Simulation summary

Formula & Symmetry & System & Functional & Theoretical smallest direct gap [eV] \\
\hline
ZrSi2O6 & C222 & +2.4% biaxial strain in the (001) plane & PBE0@PBE & 7.749 \\
Ca2AlTaO6 & I4/m & -2% uniaxial strain along [100] & HSE06@PBE & 5.976 \\
Li2HfN2 & P-3m1 & - & hybrid DFT (HSE06) & 3.839 \\
wurtzite SiGe & P6_3mc & - & HSE06@PBE & 0.967 \\